compound; symmetry; theory; result; experimental value
AlAgCa₂; Cmcm; DFT (r2SCAN); "crystal density 3.51 g/cm^3; signed distance to the hull of all other phases (positive above) 47 meV per atom; energy of cohesion 2.92 eV atom⁻¹; total DOS at the Fermi energy 0.61 per eV per atom"; -
PtO; P42/mmc; DFT (r2SCAN); "crystal density 13.61 g/cm^3; energy of cohesion 4.66 eV atom⁻¹; total DOS at the Fermi energy 0.123 per eV per atom"; density 14.1 g/cm³ (tetragonal, 298 K)